Calculated properties

Si(110)–SiO2 interface, Si atom (bonded to 1 H at 1.48 Å and 3 Si at 2.31 to 2.35 Å; 0.9 Å into the Si from the interface) in a stack by r2SCAN ΔSCF on HSE06 geometries (remark: atoms' shifts narrowly missed their lab check; one small model of the interface; the frozen core made Si's shifts 12% too large in test molecules) => Si 2p XPS peak shift towards higher binding energy from the average position inside the elemental silicon -0.23 eV
(110) silicon with HfO2 over an interlayer of SiO2, Si atom (bonded to 4 O at 1.58 to 1.81 Å; 3.3 Å from the defect's centre; 1.3 Å into the amorphous SiO2 from the Si/SiO2 interface at the channel's upper face) at a Si dangling bond (backed by three Si, a centre of the Pb family) (charge +1; 0.5 Å into the Si from the Si/SiO2 interface at the channel's upper face) in a stack by PBEsol ΔSCF on HSE06 geometries (remark: atoms' shifts narrowly missed their lab check; one small model of the interface; the frozen core made Si's shifts 12% too large in test molecules) => Si 2p BE shift vs. the same atom without the defect 0.70 eV, Si 2p chemical shift due to initial-state effects, relative to the same atom in the defect-free system 0.89 eV, final-state contribution to the Si 2p core-level shift relative to the same atom without the defect -0.19 eV